Formula & Symmetry & Functional & Remark & ΔH$_{mix}$ relative to GaBNAs (P$\bar{6}$m2) and AlBNAs (P$\bar{6}$m2) [meV atom⁻¹] \\
\hline
GaAl$_2$B$_3$N$_3$As$_3$ & P$\bar{6}$2m & PBE+D3(BJ) & doubtful: the cell and its end members may not have kept one structure & -1.651 \\